Computed values

Hf2VRh (space group P4/mmm), (110) surface, 4.5 Å film by PBEsol → surface formation energy 1.95 J/m^2
GeSi3 (1 0 0) surface (space group Fmm2, #42), 7.8 Å film, hydrogen-capped by PBEsol → electron affinity (EA) 3.57 eV
rock-salt CdO (0 0 1) surface, 21.5 Å film by PBEsol (remark: doubtful: it includes the strain energy of another functional's geometry) → surface formation energy 0.76 J/m^2 [experiment: CdO (Fm-3m): mean surface energy 0.5 J/m² (rough surface enthalpy from heat of dissolution of powder, heat of solution calorimetry)]
Ga3Al5N8 (space group Cm), C substituting for N (site 4 of 8), 12.5% C by LDA → unit-cell parameter a 21.22 Å, b-axis lattice constant 3.094 Å, c-axis lattice parameter 5.449 Å, mean distance between the dopant and its 4 nearest neighbours 1.972 Å, ΔV_atom/V_atom 2.025 %
AsNbPTa (space group Imm2, #44) by PET-OMat-S (machine-learned potential) (remark: without LO-TO splitting) → highest phonon wavenumber at q = 0 (without LO–TO splitting) 367 cm-1
BaSrZrTiO6 (space group F-43m) by PBE → one-third of the trace of the high-frequency dielectric tensor 5.475, isotropically averaged refractive index n(λ → ∞) 2.340, optical anisotropy Δn (ne − no) 0.000
O4TiZr (1 0 0) surface (space group I-4m2, #119), 7.8 Å film by LDA → ionization potential (IP) 7.19 eV
CdMgSe5Zn3 (1 0 0) surface (space group Imm2, #44), 4.1 Å film by HSEsol → calculated energy gap 3.13 eV
SeZn (1 1 0) surface, 12.2 Å film by MACE-MPA-0+D3(BJ) (machine-learned potential) → surface formation energy 0.56 J/m^2 [experiment: surface energy 0.6 J/m² ((110) face, fracture energy, fracture experiments)]
Ge2NiPd2Ru (1 0 0) surface (space group P4/nmm, #129), 3.6 Å film by PBEsol → mean nearest-neighbor separation 2.448 Å, film thickness (nucleus to nucleus) 2.297 Å, smallest interatomic separation 2.373 Å
wurtzite CdS (11-20) surface, 8.3 Å film by HSE06@PBE → calculated minimum direct band gap 2.747 eV [experiment: bulk CdS (greenockite, P63mc): band gap 2.4 eV]
CuO2Sn (space group P4mm, #99), two-dimensional (2D) nanosheet, 3 layers by PBE+D3(BJ) → mean nearest-neighbor separation 2.023 Å, thickness between the outermost atoms 10.25 Å